First-principles data

compound & space group & case & theory & result \\
\hline
trigonal TaWS$_2$Se$_2$ & P3m1 & - & PBE+D3(BJ) & volume per atom 19.3 Å3/atom \\
cubic silver lithium antimonide AgLi$_2$Sb & Fm-3m & - & r²SCAN & lowest Γ-point phonon frequency excluding acoustic modes (imaginary reported as negative) 53.43 cm-1 \\
Ge3Si5C4 & Pm & +2.4% biaxial strain in the (100) plane & DFT-LDA & N(E) within ~0.4 eV of E$_F$ 0.163 states/eV per atom \\
hexagonal tantalum tin sulfide Ta$_3$SnS$_6$ & P6$_3$/mcm & +1% (11-20) biaxial strain & GGA-PBEsol & N(E) within ~0.4 eV of E$_F$ 0.261 states/eV per atom; strain energy E$_s$ 1.830 meV atom⁻¹; average in-plane stress (tensile positive) 1.498 GPa \\